Compound & Case & Theory & Remark & Hirshfeld charge of the Sb atom (as an adatom) [e] & Hirshfeld charge of the Sb atom (in the top layer) [e] \\
\hline
clean Si(001)-2×1, strained by +3.0% in its plane & reaction Sb (adatom) + Si (top layer) → Sb (top layer) + Si (adatom) (incorporation of an adatom), simulation box cross-sectional area: 2.51 nm2 & r²SCAN+rVV10 & a bare dimer is flat rather than buckled in some state; on this stretched face a flat dimer may be lower & 0.09 & 0.08 \\